Q: What does DFT (r2SCAN) give for TiNi2B2C (I4/mmm)?
A: The shear modulus G is 51 GPa and the modulus of elasticity in tension is 143 GPa.